We ran r²SCAN on AlIn$_2$Au$_8$ [C2/m] and found that its imaginary part of the interband dielectric function at 3 eV is 6.8 and its imaginary part of the interband dielectric function at 5 eV is 4.6.
We ran HSE06 on Ca$_2$KCs$_3$F$_9$ [P$\bar{3}$m1] and found that its calculated band-gap energy is 0.00 eV.
When K$_2$P$_3$ [Fddd] is calculated with r2SCAN+rVV10, the elastic constant C$_{44}$ is 13.4 GPa, the elastic constant C$_{55}$ is 11.0 GPa and the elastic constant C$_{66}$ is 10.6 GPa.
We ran r²SCAN on La2Au3Zn4In [P-4m2] and found that its imaginary part of the interband dielectric function at 0.5 eV is 87, its imaginary part of the interband dielectric function at 0.75 eV is 46, its imaginary part of the interband dielectric function at 1 eV is 35, its imaginary part of the interband dielectric function at 1.25 eV is 22, its imaginary part of the interband dielectric function at 1.5 eV is 19 and its imaginary part of the interband dielectric function at 2 eV is 13.